At the r2SCAN+rVV10//rev-vdW-DF2 level, the surface ring cyclo[C(CH2)CHCHCHCH] on Si-terminated PtSi(011) (in the setting with b < a < c) (remark: the same calculation in rev-vdW-DF2 missed its lab check) shows an energy of adsorption (negative = exothermic) of -3.29 eV and a formation energy relative to CH4(g) and H2(g) of 5.55 eV.
At the r2SCAN on r2SCAN+rVV10 geometries level, an O atom (in C2H5O; bonded to C, and to Si of the surface) of reacted Si(OEt)4 (split into C6H15O3Si (on Si) and C2H5O (on Si)) on bare Si(100) in the p(2×2) buckled-dimer reconstruction (surface coverage 0.85 nm⁻²) (remark: other products may be lower) shows a Bader atomic charge q(O) in the electronic ground state of -1.40 e, a Bader charge of O with the core hole (hole charge included) of -0.82 e and a number of electrons gained by the adsorbate on core-hole formation from Bader analysis, which overestimates the charge transfer of 0.19.
At the rev-vdW-DF2//r2SCAN+rVV10 level, the reaction GeCl4 → GeCl3* + Cl* on amorphous SiO2 after drying, with exposed, strained Si and a free OH coverage of 1.4 per nm² (surface cell area 1.45 nm²) (remark: r2SCAN+rVV10 missed its lab check on barriers; one patch of a glass that a learned potential made; the slab has a lower form) shows an activation barrier relative to the adsorbed state of 0.50 eV and an apparent activation energy relative to the separated reactants of 0.01 eV.
According to transition-state theory on ωB97M(2)//PBE0-D3(BJ) with Lindemann falloff, the gas-phase reaction Al(N(CH3)2)2(Me-amd) → AlH(N(CH3)2)(Me-amd) + CH3NCH2 (Me-amd: N,N'-dimethylacetamidinate) (remark: the same calculation in ωB97M-V missed its lab check on main-group rates) has a log10 of the rate constant in s⁻¹ at 300 °C in 100 Pa of N2 of -7.0.
At the transition-state theory on rev-vdW-DF2 on r2SCAN+rVV10 geometries level, one CO molecule in OSG (SiCOH) with two methyl groups per three Si atoms (modeled as Si27C18O45H54) (remark: not checked against measurements; the glass is a bond-switching model; uncertain by an order of magnitude or more; a real film may be far more permeable; in some cells a lower path may be missing, or the top is approximate, as no saddle converged, or one of the path's saddles is unconfirmed, so the barrier may be too low) shows a 5-cell median of log₁₀ permeability at 25 °C in the dilute limit, with permeability in mol·m/(m²·s·Pa) of -19.5, a 5-cell median of log₁₀ permeability at 200 °C in the dilute limit, with permeability in mol·m/(m²·s·Pa) of -17.7 and a 5-cell median of log₁₀ permeability at 400 °C in the dilute limit, with permeability in mol·m/(m²·s·Pa) of -16.8.
According to ωB97M-V/SMD//B3LYP-D4, the first transition state in the aqueous cleavage of the Nb-N bond of NbO(OH)2-NHNbO(OH)2 (a cluster model of the oxidised surface of a nitride of Nb) by H2O2 (keeping its O-O bond) (3 further explicit waters, etchant at 1 mol/L, a path on which the metal first binds the new group; at this point: Nb-O forms) has a Nb-N WBO (bond to leaving group) of 0.41, a central Nb atomic charge (IAO) of 1.85 e, a q_IAO(leaving N) of -0.96 e and a Wiberg index of the developing Nb···O bond of 0.04.
According to r2SCAN + Boltzmann transport with a constant relaxation time, Chevrel-phase TlMo6Se8 (r2SCAN-optimized geometry) (remark: this method missed its lab check on Hall coefficients for a constant mean free path; a component's sign depends on the scattering that is assumed) has a normal Hall coefficient at 295 K (low field along a, negative for n-type conduction) of 8.12 ×10⁻¹⁰ m³/C, an ordinary Hall coefficient R_0 in the low-field limit (T = 295 K, H ∥ c, negative for electrons) of 10.3 ×10⁻¹⁰ m³/C and an ordinary R_H at 295 K (low-field limit, directional average, negative if electron-like) of 8.86 ×10⁻¹⁰ m³/C.
At the PBEsol level, wurtzite AlN with B on 8.33% of the cation sites (stress-free, one quasi-random Al44B4N48 cell) (remark: the same calculation in r2SCAN+rVV10 missed its lab check) shows a thickness-mode electromechanical coupling coefficient kt² of 6.5 %.
At the ωB97X-D3(BJ) level, the gas-phase oxidative addition MoCp2 + SiH2Cl2 → Mo(SiH2Cl)Cp2Cl shows a Hirshfeld atomic charge on molybdenum in reactant 1 of 0.36 e, a d(Si–Cl) of the reacting bond in the second reactant of 2.04 angstrom, a Mayer bond order (MBO) of the reactive Si–Cl bond in the second reactant of 1.18 and a Hirshfeld atomic charge q(Si) in the second reactant of 0.35 e.
According to DD-RSH-CAM, a Na-for-Ga substitution (Na(Ga)) in monoclinic GaAl7N8 [Cm] (ordered alloy) has a PL band width W(300 K) for electron capture by the -1 state of 0.60 eV.
At the r2SCAN+rVV10 level, a surface Si atom (bonded to 3 Co and 2 Si, and to Ta of the adsorbate; 0.1 Å above the adsorbate-free surface's top heavy atom) beside reacted Ta(NMe2)5 (split into C8H24N4Ta (on Co and Si) and C2H6N (on Si)) on bare CoSi2(111), ending in a Si-Co-Si trilayer (coverage 0.91 per nm²) (remark: other products may be lower) shows a shortest Si-Co bond distance of 2.24 angstrom, a maximum Si–Co bond length of 2.27 angstrom, a shortest Si-Si bond distance of 2.50 angstrom, a longest Si–Si bond length of 2.60 angstrom and a Si–Ta(ads) bond length of 3.01 angstrom.
At the CCSD(T)//PBE0-D3(BJ) level, the gas-phase reaction Ge(SiH3)Cl3 → Ge(SiH3)Cl2 + Cl shows a reaction enthalpy for bond cleavage at 298 K of 376.7 kJ mol⁻¹.
At the scalar-relativistic r2SCAN level, a two-atom system of uncharged Co and Cu in free space (μ < 0 if Cu is δ−, lowest-energy electronic solution found) shows a dipole moment at a separation of 2 Å of -0.81 D.
According to rev-vdW-DF2//r2SCAN+rVV10, the etch reaction SrF2(s) + 2 H2(g) → SrH2(g) + 2 HF(g) of bulk SrF2 [Fm-3m] (remark: only r2SCAN+rVV10 has a lab check's verdict) has a total reaction energy per atom removed of 8.79 eV.
At the transition-state theory on rev-vdW-DF2//r2SCAN+rVV10 level, the reaction Ru(tmm)(CO)3 → Ru(tmm)(CO)2* + CO* (Ru(tmm)(CO)3 = tricarbonyl(trimethylenemethane)ruthenium) at a full inhibitor layer of aniline (bound by aniline → C6H6N* + ½ H2; 4.5 per nm²) on bare TiN(100) (1.78 nm² cell, gas at 10 Pa) (remark: not checked against measurements; from a constrained structure, not a true saddle; its electronic state is in doubt; the inhibitors move aside, over an unknown barrier; with estimated vibrations) shows an Arrhenius activation energy of the surface reaction starting from the adsorbed state at 250 °C of 4.92 eV, a log10 of the rate constant from the adsorbed state in s⁻¹ at 250 °C of -36.1 and a log10 of the reactive sticking coefficient at 250 °C of -51.4.
According to transition-state theory on r2SCAN+rVV10, bis(ethylbenzene)molybdenum adsorbed on a full inhibitor layer of acetic acid (bound by AcOH → C2H3O2* + ½ H2; 7.4 per nm²), less one molecule per cell, on bare W(110) slab (supercell area 1.48 nm², p_gas = 10 Pa) (remark: not checked against measurements; with estimated vibrations) has a log10(θ) at adsorption-desorption equilibrium for the intact molecule, 250 °C, reactions ignored of -9.4.
According to RPBE, Ir self-diffusion along the Σ5 (310)[001] symmetric tilt grain boundary in fcc Ir (remark: the same calculation in r2SCAN missed its lab check) has an activation energy for diffusion along [001] (including any defect formation energy) of 1.95 eV, an activation energy for diffusion along [1-30] (including any defect formation energy) of 1.88 eV and a change in diffusion activation energy from bulk to boundary (direction of lowest activation energy) of -2.19 eV.
According to ωB97M-V//ωB97X-D3(BJ), the gas-phase dissociative ionization e⁻ + SnH3(OMe) → SnH3 + OCH3⁺ (rearranged) + 2 e⁻ (remark: not checked against measurements) has a thermodynamic threshold (T = 0 K) of 10.39 eV.
According to optB88-vdW//rev-vdW-DF2, CH3C(O)CHCCH2* → CH3C(O)CHCCH* + H* on Al/Ir-terminated IrAl(110) (remark: the same calculation in rev-vdW-DF2 missed its lab check) has an E_a from the adsorbed reactant of 0.60 eV and a transition-state level on the energy profile, with the gas-phase reactant as zero of -2.14 eV.
According to r2SCAN, an In atom (bonded to 5 O; 2.68 Å from the defect) at an O vacancy (charge +2; the missing O was bonded to 2 In, 1 Ga and 1 Zn; nearest metals Zn at 1.8 Å, Ga at 2.5 Å, In at 2.6 Å, In at 2.7 Å and Zn at 3.5 Å) in amorphous multicomponent oxide with In, Ga and Zn cations in a mole ratio of 4:2:3 (remark: not checked against measurements; a learned potential made the glass; the structure isn't a minimum in HSE06; without the cell's charged background, about 0.2 eV higher per unit of positive charge; with the core hole its sign may differ) has an initial-state In 1s binding energy relative to the average for indium in the defect-free film of 0.37 eV and an In 1s BE shift (initial state only, same atom, defective minus pristine) of 0.32 eV.
According to optB88-vdW//rev-vdW-DF2, the reaction MoBr4(g) + N2H4(g) → Mo(s) + N2(g) + 4 HBr(g) (remark: this method missed its lab check, putting depositions too far uphill) has a reaction energy without zero-point or thermal corrections of 0.83 eV, a reaction free energy at 200 °C with each gas at 1 bar of -1.49 eV, a reaction free energy at 300 °C with each gas at 1 bar of -1.86 eV and a reaction free energy at 400 °C with each gas at 1 bar of -2.24 eV.
According to r2SCAN with half a core hole, an O atom (neighbours Ga at 1.88 Å (which has 4 O), Zn at 2.02 Å (4 O), Zn at 2.03 Å (5 O), Zn at 2.05 Å (4 O)) in amorphous multicomponent oxide with In, Ga and Zn cations in a mole ratio of 1:3:6 (defect-free, melt-quenched sample 2, broadened by 1 eV, energy scale aligned to the experimental peak of ZnO) (remark: not checked against measurements; a learned potential made the glass) has an O K-edge absorption cross section at the 1st of 2 peaks of 1.28 Mb and a peak absorption cross section at the oxygen K edge (2nd peak out of 2) of 0.64 Mb.
At the PBE0-D3(BJ)//ωB97X-D3(BJ) level, the gas-phase dissociative ionization e⁻ + NiCl2(OH2) → NiCl(OH2)⁺ + Cl + 2 e⁻ (remark: not checked against measurements) shows a thermodynamic threshold (T = 0 K) of 11.35 eV.
At the transition-state theory on rev-vdW-DF2//r2SCAN+rVV10 level, the reaction TaCl5 → TaCl4* + Cl* on bare Ru(0001) (1.01 nm² cell, gas at 10 Pa) (remark: this method missed its lab check on sticking probabilities) shows an Arrhenius activation energy of the surface reaction starting from the adsorbed state at 250 °C of 0.13 eV, a log10 of the rate constant from the adsorbed state in s⁻¹ at 250 °C of 11.3, a log k_b (base 10, backward reaction, s⁻¹) at 250 °C of 5.2 and a log10 of the reactive sticking coefficient at 250 °C of 0.0.